First-principles data

Calculations on CsClF6 (space group R-3m) with DFT (r2SCAN) yield a density of 3.268 g/cc, an average nearest-neighbor distance of 1.976 angstrom, a shortest Cl nearest-neighbour distance of 1.796 angstrom and a maximum distance from Cl to its first-shell neighbors of 1.796 angstrom.

Calculations on ordered Mg0.5Cd0.5Se (space group P-4m2) with DFT (r2SCAN) yield a density of 4.449 g/cc, an average nearest-neighbor distance of 2.594 angstrom, a mean nearest-neighbour (NN) distance of magnesium for a coordination number of 4 of 2.573 angstrom and a mean nearest-neighbour (NN) distance of cadmium for a coordination number of 4 of 2.656 angstrom.

Calculations on ordered WSi0.5Ge1.5 (space group Amm2) with DFT (r2SCAN) yield a density of 11.60 g/cc, an average nearest-neighbor distance of 2.642 angstrom, a cell length a of 4.660 angstrom, a unit-cell parameter b of 4.663 angstrom, a c of 8.087 angstrom and a mean bond length between the W site and its 10 nearest neighbours of 2.687 angstrom.

Calculations on SrHfO3 (space group R-3c) with DFT-PBEsol yield a density of 7.707 g/cc, an average nearest-neighbor distance of 2.160 angstrom, a cell length a of 5.779 angstrom, a c of 14.04 angstrom and a mean bond length between the Sr site and its 6 nearest neighbours of 2.702 angstrom. When SrHfO3 (perovskite) is measured, the density is 7.74 g/cm³ (from unit-cell volume).

With DFT-PBEsol, we obtain for Zr2NbIr2 (space group Immm) a density of 11.69 g/cc, an average nearest-neighbor distance of 2.665 angstrom, a cell length a of 4.106 angstrom, a unit-cell parameter b of 5.574 angstrom, a c of 8.191 angstrom and a mean bond length between the Ir site and its 3 nearest neighbours of 2.556 angstrom.

With DFT-PBEsol, we obtain for Ti3WC4 (space group R-3m) a density of 7.824 g/cc, an average nearest-neighbor distance of 2.146 angstrom, a cell length a of 3.038 angstrom, a c of 29.91 angstrom and a mean bond length between the W site and its 6 nearest neighbours of 2.155 angstrom.

With DFT (r2SCAN), we obtain for HfTiVInC (space group Pmmm) a density of 8.617 g/cc, an average nearest-neighbor distance of 2.269 angstrom, a mean nearest-neighbour (NN) distance of titanium for a coordination number of 2 of 2.171 angstrom and a mean nearest-neighbour (NN) distance of vanadium for a coordination number of 2 of 1.987 angstrom.

Calculations on Pb2GeSeTe2 (space group Imm2) with DFT (r2SCAN) yield a density of 7.315 g/cc, an average nearest-neighbor distance of 2.947 angstrom, a cell length a of 4.367 angstrom, a unit-cell parameter b of 6.223 angstrom, a c of 13.72 angstrom and a mean bond length between the Ge site and its 6 nearest neighbours of 3.049 angstrom.

Calculations on Hf2PdAu (space group Fm-3m) with DFT (r2SCAN) yield a density of 14.61 g/cc, an average nearest-neighbor distance of 2.899 angstrom, a cell length a of 6.696 angstrom and a mean bond length between the Hf site and its 8 nearest neighbours of 2.899 angstrom.

With DFT (r2SCAN), we obtain for ordered CoSn1.5Si0.5 (space group Pn-3m) a density of 7.841 g/cc, an average nearest-neighbor distance of 2.585 angstrom, a cell length a of 5.969 angstrom, a mean nearest-neighbour (NN) distance of silicon for a coordination number of 4 of 2.585 angstrom and a mean nearest-neighbour (NN) distance of tin for a coordination number of 4 of 2.585 angstrom.

Calculations on Mo3AsP2 (space group P-6m2) with DFT (r2SCAN) yield a density of 7.853 g/cc, an average nearest-neighbor distance of 2.470 angstrom, a cell length a of 3.267 angstrom, a c of 9.717 angstrom and a mean bond length between the Mo site and its 6 nearest neighbours of 2.486 angstrom.

With DFT (r2SCAN), we obtain for Pt2Ge (space group I4/mmm) a density of 15.43 g/cc, an average nearest-neighbor distance of 2.537 angstrom, a cell length a of 3.972 angstrom, a c of 6.314 angstrom and a mean bond length between the Ge site and its 8 nearest neighbours of 2.537 angstrom.

Calculations on HfRuNiSi2 (space group I-4m2) with DFT (r2SCAN) yield a density of 9.189 g/cc, an average nearest-neighbor distance of 2.432 angstrom, a cell length a of 3.801 angstrom, a c of 9.869 angstrom and a mean bond length between the Ru site and its 4 nearest neighbours of 2.310 angstrom.

Calculations on InSbO2 (space group P63/mmc) with DFT (r2SCAN) yield a density of 6.966 g/cc, an average nearest-neighbor distance of 2.221 angstrom, a cell length a of 3.313 angstrom, a c of 13.47 angstrom and a mean bond length between the Sb site and its 2 nearest neighbours of 2.276 angstrom.

With r2SCAN+rVV10, we obtain for HfNbS2Te2 (space group P3m1) a density of 6.499 g/cc, an average nearest-neighbor distance of 2.621 angstrom, a cell length a of 3.653 angstrom, a c of 13.06 angstrom and a mean bond length between the Nb site and its 6 nearest neighbours of 2.665 angstrom.

With DFT (r2SCAN), we obtain for Cd2NH (space group R-3m) a density of 7.307 g/cc, an average nearest-neighbor distance of 2.357 angstrom, a cell length a of 3.425 angstrom, a c of 16.09 angstrom and a mean bond length between the Cd site and its 6 nearest neighbours of 2.392 angstrom.